First-principles data

formula; case; method; remark; decadic logarithm of the uptake rate ratio r(W(110))/r(SiO2) at 150 °C
clean (110) surface of tungsten in comparison with amorphous SiO2 bearing 4.1 OH per square nanometer; "initial uptake of tricarbonyl(trimethylenemethane)ruthenium after the inhibitor butanal (100 Pa; a full layer wherever it stays), precursor pressure of 10 Pa"; transition-state theory on rev-vdW-DF2//r²SCAN+rVV10 (no better than guessing on published processes); "this method missed its lab check on sticking probabilities; first steps on ideal surfaces, not a film's selectivity; one patch of a glass that a learned potential made; the reference surface relaxed to a lower form; the slab has a lower form; this approach missed its lab check on selectivity; uptake on W(110) is rough"; -11.6